Computed values

Formula; System; Functional; z(12.48 fs) − z(0) for SiCl [Å]; z(24.47 fs) − z(0) for SiCl [Å]; z(38.27 fs) − z(0) for SiCl [Å]; z(59.07 fs) − z(0) for SiCl [Å]; z(79.01 fs) − z(0) for SiCl [Å]; z(101.24 fs) − z(0) for SiCl [Å]
Si0.5Ge0.5 (100) (2×1) dimer-reconstructed surface, one H per dimer atom, partly Cl-substituted (6.5 Cl/nm² in place of H); recoil ejection of SiCl from the surface, kick along the outward normal to the group SiCl as a whole, which has 3 Si-Ge bonds to the surface and whose Si lies 2.03 Å below the highest atom, 1.22 nm² cell at 0 K, one trajectory after a recoil of 7.543 eV; r2SCAN molecular dynamics; 0.58; 1.07; 1.52; 2.08; 2.55; 3.01